According to hybrid DFT (HSE06), Ti4Al [I4/m] has a formation energy of -0.17 eV/atom.
According to DFT (PBEsol), AlBa3O4F [No. 140] has a bulk modulus of 88 GPa.